Calculated properties

formula & space group & method & average volume per atom [Å3/atom] \\
\hline
Hf3IrPdIn3 & P-6 & r2SCAN & 20 \\
TiMoS3Se & R3m & r2SCAN+rVV10 & 19 \\